DFT results

Q: What does SevenNet-l3i5 (machine-learned potential) give for ordered ZrAgAl0.75Ga0.25 [Imm2] (remark: doubtful: the cell and its end members may not have kept one structure)?
A: The energy of mixing from ZrAgAl and ZrAgGa in the P-6m2 structure is -1.631 meV/atom.

Q: What does DFT-LDA give for ordered ZrAgAl0.5Ga0.5 [P-6m2] (remark: doubtful: it includes the strain energy of another functional's geometry)?
A: The energy of mixing from ZrAgAl and ZrAgGa in the P-6m2 structure is -0.921 meV/atom.

Q: What does SevenNet-l3i5 (machine-learned potential) give for ordered ZrAgAl0.25Ga0.75 [Imm2] (remark: doubtful: the cell and its end members may not have kept one structure)?
A: The energy of mixing from ZrAgAl and ZrAgGa in the P-6m2 structure is -3.236 meV/atom.